First-principles data

Within r²SCAN ΔSCF on r²SCAN+rVV10 geometries, a surface Y atom (bonded to 5 O, and to Cl of the adsorbate; 1.5 Å below the adsorbate-free surface's top heavy atom; one of 3 alike) beside the adsorbed product of the step O-H* + TiCl4 → O-TiCl3* + HCl on OH-terminated bixbyite Y2O3(111) with a bridging OH density of 3.1 nm⁻² (adsorbed at a surface density of 0.52 × 10¹⁴ per cm²) (remark: its lab check passed, but had no case like this; the product may have lower forms; less sure for a transition metal in a compound) is found to have a ΔE_B(Y 3d5/2) relative to the substrate line of 0.39 eV, a ΔBE_initial(Y 3d5/2) vs. substrate peak of 0.42 eV and an Y 3d5/2 core-level shift from the substrate line (final-state part only) of -0.03 eV.